{"formula": "adsorption of TiCl4 on fluorinated wurtzite ZnO(0001) carrying 5.6 bridging F per square nanometre", "case": "molecular adsorption, coverage 0.92 nm⁻²", "xc": "r2SCAN+rVV10", "remark": "partly dissociated, with a bond stretched by over 18%; the slab has an unscreened polarization field; a bond of the surface opens", "minimum Cl-Zn distance between adsorbate Cl and surface Zn [Å]": 2.43, "minimum Ti-O distance between adsorbate Ti and surface O [Å]": 1.73, "largest change in d(Ti–Cl) from the free to the adsorbed molecule [Å]": 0.429}